Simulation summary

[MACE-MPA-0 (machine-learned potential)] Ga5AlP3Sb3 (space group Pmm2, #25), neutral antisite gallium on the antimony sublattice (site 3 of 3), supercell size: 24 atoms, reference: pure elements: defect formation energy = 0.61 eV
[hybrid DFT (HSE06)] Ca4IrCu (space group C2/c, #15), neutral copper vacancy, supercell size: 24 atoms, reference: pure elements (remark: doubtful: it includes the strain energy of another functional's geometry): defect formation energy = 0.19 eV
[r²SCAN+D3(BJ)] ordered GaP0.75As0.25 (space group Cc, #9), neutral antisite gallium on the phosphorus sublattice (site 1 of 3), supercell size: 32 atoms, reference: pure elements (remark: doubtful): defect formation energy = 2.32 eV
[hybrid DFT (HSE06)] V2CuAl (space group P4/mmm, #123), neutral antisite aluminum on the vanadium sublattice, supercell size: 32 atoms, reference: pure elements (remark: doubtful: it includes the strain energy of another functional's geometry): defect formation energy = -0.21 eV